{"formula": "MgAlC", "sg": "R3̄m", "xc": "r2SCAN+rVV10", "unsigned quadrupole coupling constant (QCC) of Al [MHz]": 9.58, "maximum aluminum nuclear quadrupole resonance (NQR) frequency [MHz]": 2.87, "principal EFG component Vzz at the C site [×10²¹ V/m²]": 1.30, "ηQ(C)": 0.00}